{"compound": "formation of [Al(H3SiO4)2(H2O)4]⁺ from [Al(H3SiO4)(H2O)5]²⁺ and H3SiO4⁻ with release of H2O in aqueous solution", "system": "ligand, in any protonation state: silicate", "method": "ωB97M-V/C-PCM//B3LYP-D4 with no outer waters", "remark": "the same calculation in ωB97M-V/SMD missed its lab check", "log10 of the binding constant at 25 °C": 25.7}
{"compound": "OH-terminated amorphous HfO2 (6.7 OH nm⁻²)", "system": "tricarbonyl(trimethylenemethane)ruthenium adsorbed on a full inhibitor layer of acetic acid (bound by AcOH + OH* → C2H3O2* + H2O; 6.7 per nm²), 1.19 nm² surface unit cell", "method": "transition-state theory on HSE06-D3(BJ)//r²SCAN+rVV10", "remark": "not checked against measurements; one patch of a glass that a learned potential made; with estimated vibrations", "Arrhenius activation energy of molecular desorption (250 °C) [eV]": 0.53, "log10 of the rate constant of molecular desorption in s⁻¹ (150 °C)": 11.2, "log10 of the rate constant of molecular desorption in s⁻¹ (250 °C)": 12.4}
{"compound": "WOF(ads) → WO(ads) + F(ads) on Si-terminated tetragonal WSi2(112)", "method": "r²SCAN+rVV10//rev-vdW-DF2", "remark": "this method puts whole depositions too far uphill", "reaction energy (each species adsorbed separately) [eV]": -0.30}
{"compound": "amorphous In-Ga-Zn-O (In:Ga:Zn = 10:1:1)", "system": "In atom (bonded to 6 O; 2.24 Å from the defect) at an O vacancy (charge +2; the missing O was bonded to 3 In and 1 Zn; nearest metals Zn at 2.1 Å, In at 2.2 Å, In at 2.3 Å, In at 2.3 Å and Ga at 3.4 Å)", "method": "DFT (r2SCAN)", "remark": "not checked against measurements; a learned potential made the glass; without the cell's charged background, about 0.2 eV higher per unit of positive charge; with the core hole its sign may differ", "initial-state In 1s binding-energy shift (relative to its element's mean in the defect-free film) [eV]": -0.08, "initial-state In 1s binding-energy shift (relative to the same atom without the defect) [eV]": 0.25}
{"compound": "Ti⁻ formation from gaseous Ti(OH) by electron attachment with loss of neutral OH", "method": "PBE0-D3(BJ)//ωB97X-D3(BJ)", "remark": "not checked against measurements; a ground state's spin is unsure", "thermochemical threshold energy at 0 K [eV]": 4.31}
{"compound": "an N dangling bond (backed by two Si) with added H near the interface of Si3N4 on Si(001)", "system": "0.6 Å into the amorphous Si3N4 from interface 2", "method": "HISS", "remark": "one site in one model; a lower structure may be missing; not checked against measurements", "binding energy (positive if bound) relative to a free H atom (Fermi level at the VBM of Si) [eV]": 4.19, "binding energy (positive if bound) relative to a free H atom (Fermi level at mid-gap of Si) [eV]": 3.49, "binding energy (positive if bound) relative to a free H atom (Fermi level at the CBM of Si) [eV]": 2.78}
{"compound": "surface-bound SiCl on the (111) facet of nickel", "system": "0.85 nm² surface supercell", "method": "rev-vdW-DF2", "remark": "at best metastable in rev-vdW-DF2; a forced packing, past saturation", "work function (13.0 per nm²) [eV]": 5.20, "mean Bader charge per adsorbate (13.0 per nm²) [e]": 0.28}
{"compound": "O_i in amorphous In2O3", "system": "at a site where it relaxes in charge state 0 to a peroxide ion, with O–In bonds of 2.23, 2.31 and 2.49 Å on one O and 2.16 and 2.43 Å on the other", "method": "hybrid DFT (HSE06)", "remark": "a learned potential made the glass; not checked against measurements, and a related check on crystals missed; a single hole may be bound too weakly; one site in one model", "transition level below conduction band (0/-1) [eV]": 0.10, "transition level below conduction band (-1/-2) [eV]": 0.76, "transition level above valence band (0/-1) [eV]": 1.82, "transition level above valence band (-1/-2) [eV]": 1.17}
{"compound": "Ni vacancy on Al/Ni-terminated D513 Ni2Al3(11-20)", "system": "ideal bulk termination", "method": "DFT (r2SCAN)", "remark": "this method missed its lab check on pure metals' adatoms; a lower path may exist; this ideal face wouldn't be stable in equilibrium", "migration barrier (along [001]) [eV]": 2.04, "activation energy of diffusion, formation plus migration (along [001], stoichiometric crystal at 300 °C) [eV]": 2.29}
{"compound": "wurtzite GaN", "space_group": "P63mc", "system": "Pd migration by the interstitial mechanism, path: the lowest for long-range travel within one plane, charge 0", "method": "hybrid DFT (HSE06)", "remark": "not checked against measurements", "lowest principal value of the saddle's elastic dipole less the ground state's orientation average (positive if it expands the crystal) [eV]": -4.7, "middle principal value of the saddle's elastic dipole less the ground state's orientation average (positive if it expands the crystal) [eV]": -3.1, "highest principal value of the saddle's elastic dipole less the ground state's orientation average (positive if it expands the crystal) [eV]": 2.0}
{"compound": "isolated neutral O–O atom pair", "system": "lowest-energy spin-unrestricted solution found", "method": "scalar-relativistic r²SCAN", "net number of unpaired spins (0.35 Å apart)": 2, "net number of unpaired spins (0.4 Å apart)": 2, "net number of unpaired spins (0.45 Å apart)": 2, "net number of unpaired spins (0.5 Å apart)": 2, "net number of unpaired spins (0.6 Å apart)": 2, "net number of unpaired spins (0.8 Å apart)": 2}
{"compound": "yttrium atom replacing molybdenum in a free-standing 2H-MoS2 monolayer", "method": "r²SCAN+rVV10", "remark": "such values missed their lab check", "transition level above valence band (+1/0) [eV]": -0.16, "transition level below conduction band (+1/0) [eV]": 1.93, "transition level relative to the vacuum level (+1/0) [eV]": -6.32, "transition level above valence band (0/-1) [eV]": 0.74, "transition level below conduction band (0/-1) [eV]": 1.02, "transition level relative to the vacuum level (0/-1) [eV]": -5.42}